Computed values

At the r2SCAN meta-GGA level, the recoil ejection of Cl from the surface of initially bare Si(100), with buckled dimers (p(2×2)), then modified (added HCl: 6.8 per nm²) (kick along the outward normal to the Cl atom, which has 1 Cl-Si bond to the surface and is outermost, 1.18 nm² cell at 0 K) (remark: on a coarse k-mesh that may miss the band edges) shows a theoretical band gap of the slab (before the kick) of 1.85 eV.